DFT results

At the r2SCAN with spin–orbit coupling level, conduction electrons in LaBi3S6 (space group #11) (remark: The undoped crystal's own electrons and holes change the coefficient by 10 μV/K or more up to 10¹⁸ per cm³ at 900 K, and the second set's often at heavier doping and lower temperature too. Those values hang on the gap, and on giving electrons and holes the same relaxation time. r2SCAN usually makes a gap too narrow. HSE06 gives these bands a gap of 1.32 eV) shows a thermoelectric power (TEP) at room temperature with doping of 1e+21 per cubic centimetre of -8 uV/K.
At the r2SCAN+rVV10 level, Rb2AuSb (space group #63) shows a magnitude of the Au quadrupole coupling constant of 658 MHz and a highest nuclear quadrupole resonance frequency of gold of 329 MHz.
According to r2SCAN, BaCa4Rh2 (space group Ima2) has a number of electrons outside the atoms per formula unit of 0.16.
At the r2SCAN with spin–orbit coupling level, Ti2W2Mn (space group #139) shows a mL(Ti) with spins along the c direction of -0.023 μB, a mL(W) with spins along the c direction of 0.007 μB, a titanium orbital moment m_orb for S ∥ a of -0.030 μB and a tungsten orbital moment m_orb for S ∥ a of -0.001 μB.
According to HSE06, a lead-on-selenium antisite (PbSe) in B1 PbSe (remark: further charges may be stable) has a (4+/0) CTL above the VBM of 0.36 eV, a (4+/0) CTL below the CBM of 0.36 eV, a (0/2-) CTL above the VBM of 0.43 eV and a (0/2-) CTL below the CBM of 0.29 eV.
According to r2SCAN+rVV10, CuAu(101) on an α-silicon nitride-type Si3N4(10−10) substrate (remark: this method failed its lab check) has an ideal work of separation (W_sep) of 1.30 J/m², a metal–substrate work of adhesion Wa (not exceeding 2σ_metal) of 1.30 J/m² and an equilibrium contact angle of 94 °.
According to r2SCAN, iridium-193 Mössbauer spectra of Sc3Ir4Si4 (space group #71) has a quadrupole splitting (QS) at the Ir site of -3.72 mm/s, an EFG tensor eigenvalue Vzz for Ir of -23.4 ×10²¹ V/m² and an Ir-site field-gradient asymmetry parameter of 0.46.
At the r2SCAN level, MgRh4Zn2Al (space group #123) shows a width of the hyperbolic region of 0.00 eV.
At the r2SCAN level, TiFeRuSi (space group #216) shows an electron polaron effective mass of 0.76 m_0.
At the r2SCAN level, iridium-193 Mössbauer spectra of Sr2IrPt3Ga4 (space group #115) shows a quadrupole splitting (QS) at the Ir site of 2.20 mm/s, an EFG tensor eigenvalue Vzz for Ir of 14.3 ×10²¹ V/m² and an Ir-site field-gradient asymmetry parameter of 0.00.
At the r2SCAN with spin–orbit coupling level, holes in Ca3AlN3 (space group P21/c) (remark: The holes are so heavy that they may hop rather than move in bands, which the calculation assumes) shows a peak relaxation-time-normalized power factor at room temperature of 13 ×10¹⁰ W/(m K² s), a peak relaxation-time-normalized power factor at 600 K of 15 ×10¹⁰ W/(m K² s) and a peak relaxation-time-normalized power factor at 900 K of 16 ×10¹⁰ W/(m K² s).
At the r2SCAN with spin–orbit coupling level, conduction electrons in Ca5Ge2N6 (space group #15) shows a peak relaxation-time-normalized power factor at 600 K of 8.8 ×10¹⁰ W/(m K² s) and a peak relaxation-time-normalized power factor at 900 K of 18 ×10¹⁰ W/(m K² s).
According to r2SCAN, GaNbO4 (space group Pnc2) has a 1D u_rms(Ga) at 0 K of 0.038 angstrom, a 1D u_rms(Nb) at 0 K of 0.032 angstrom and a 1D u_rms(O) at 0 K of 0.053 angstrom.
According to r2SCAN, Cu7Ag (space group #12) has a lowest plasmon excitation energy of 9.53 eV.
At the r2SCAN level, tetragonal YC2 (space group #139) (for T = 300 K) (remark: metallic, and in good metals electrons carry most of the heat; the lattice part leaves out scattering by electrons, so may be too high) shows a carrier thermal conductivity at room temperature according to the Wiedemann–Franz law of 51 W/m·K, a κ_lat of 44 W/m·K, a lattice thermal conductivity κ_pure of isotopically pure material of 44 W/m·K, a polycrystalline lattice thermal conductivity (100 nm grain size) of 23 W/m·K, a phonon thermal diffusivity Dph of 20 mm²/s and an anharmonic phonon line width in % of frequency (heat-capacity-weighted average) of 0.71.
At the r2SCAN level, La4IrSn2 (space group #12) shows an EFG tensor eigenvalue Vzz for Ir of 46.1 ×10²¹ V/m², an Ir-site field-gradient asymmetry parameter of 0.22, a magnitude of the Ir quadrupole coupling constant of 910 MHz and a highest nuclear quadrupole resonance frequency of iridium of 459 MHz.
According to r2SCAN, beta-NaAlO2 has a powder SHG coefficient of 0.23 pm/V and a Miller's ratio of 0.068 pm/V.
According to r2SCAN, Sc3HfZr4 (space group #31) has an energy above the ground-state hull of 33 meV/atom.
At the r2SCAN+rVV10 level, La2Rh (space group #164) shows a net magnetization of 0.00 Bohr magnetons per atom.
According to r2SCAN, Sr2AmOsO6 (space group #14) has an EFG tensor eigenvalue Vzz for Os of -5.74 ×10²¹ V/m² and an Os-site field-gradient asymmetry parameter of 0.71.
According to r2SCAN, Cu5AuGa2 (space group I4/mmm) has an EFG tensor eigenvalue Vzz for Au of -10.7 ×10²¹ V/m², an Au-site field-gradient asymmetry parameter of 0.00, a magnitude of the Au quadrupole coupling constant of 142 MHz and a highest nuclear quadrupole resonance frequency of gold of 70.8 MHz.
According to r2SCAN with spin–orbit coupling, Sr5As4 (space group #64) (remark: The undoped crystal's own electrons and holes change the coefficient by 10 μV/K or more up to 10¹⁸ per cm³ at 600 K and up to 10¹⁹ at 900 K, and the second set's often at heavier doping and lower temperature too. Those values hang on the gap, and on giving electrons and holes the same relaxation time. r2SCAN usually makes a gap too narrow. HSE06 gives these bands a gap of 1.03 eV) has a Seebeck coefficient at zero doping and 300 K with 1/τ(E) ∝ DOS(E) of 706 uV/K.
According to r2SCAN+rVV10, Bi8AuAsCl9 (space group #14) has an EFG tensor eigenvalue Vzz for Au of -25.0 ×10²¹ V/m², an Au-site field-gradient asymmetry parameter of 0.03, a magnitude of the Au quadrupole coupling constant of 331 MHz and a highest nuclear quadrupole resonance frequency of gold of 165 MHz.
According to r2SCAN+rVV10, gold-197 Mössbauer spectra of Rb5AuBr4 (space group #139) has a quadrupole splitting (QS) at the Au site of 0.00 mm/s, an EFG tensor eigenvalue Vzz for Au of 0.03 ×10²¹ V/m² and an Au-site field-gradient asymmetry parameter of 0.00.